DFT results

[PBEsol] AlCuRhPt in P42/mmc: bulk modulus B = 219 GPa
[rSCAN] Ta2C in P-31m: electronic DOS in a window of about ±0.2 eV centered on the Fermi energy = 0.328 states/eV per atom
[PBEsol] AlGaIn2As2P2 in Cm: V/N = 24.0 Å^3/atom
[vdW-DF-cx] MoO2I2 in C2/c: electronic DOS in a window of about ±0.2 eV centered on the Fermi energy = 0.234 states/eV per atom
[HSE06] CuPtTi4 in P4/mmm, in the Ti4PtAg lattice: electronic DOS in a window of about ±0.2 eV centered on the Fermi energy = 0.495 states/eV per atom
[SevenNet-0 (machine-learned potential)] Zn3In2Te2 in R-3m (remark: doubtful: it relaxed to a cell whose proportions differ from the given one's by over 8%): frequency of the lowest Γ-point optical mode (negative values denote imaginary frequencies) = -68.58 1/cm
[PBEsol] NaHClF in Pmn21: V/N = 16.1 Å^3/atom
[vdW-DF3-opt1] Sc2PBi in P63/mmc: calculated band gap = 0.00 eV
[rVV10] Mo5S2Se6Te2 in P3m1: formation energy from the elements = -0.36 eV per atom
[r2SCAN] Ga2STe2 in Cc (remark: doubtful: two programs disagree under PBEsol): average nearest-neighbor distance for gallium atoms = 2.228 angstrom
[HSE06] CaRu2GeAs in I4mm, +1% biaxial strain in the (100) plane, other dimensions held: electronic DOS in a window of about ±0.2 eV centered on the Fermi energy = 0.381 states/eV per atom, strain-induced change in total energy = 2.885 meV per atom, average in-plane stress (σxx + σyy)/2 (tensile > 0) = 2.555 GPa
[rVV10] Cd2MnI2Cl4 in C2/m: Voigt–Reuss–Hill shear modulus = 7.88 GPa, E_Hill = 20.89 GPa, maximum zone-centre vibrational frequency of the computational cell = 211.8 1/cm, largest on-site spin moment = 4.456 Bohr magnetons, mixing energy relative to Cd2MnI6 and Cd2MnCl6 in the P-31m structure = 8.237 meV per atom, VRH Poisson's ratio = 0.326
[r2SCAN] SnSi6C in Cm: V/N = 18.5 Å^3/atom
[r2SCAN] GeS2 in Pna21: density = 3.158 g/cm^3, mean nearest-neighbour distance = 2.220 angstrom, a-axis length = 6.062 angstrom, unit-cell parameter b = 7.955 angstrom, unit-cell edge length c = 5.965 angstrom, mean distance between the germanium site and the 4 closest atoms = 2.229 angstrom; vs experimental value: GeS2 (orthorhombic, Fdd2): density 2.94 g/cm³ (287 K)
[PET-MAD-S 1.6 (machine-learned potential)] SnCu2Ag in Ama2: V/N = 15.8 Å^3/atom
[PBEsol] PdCoNbSi2 in I-4m2: bulk modulus B = 205 GPa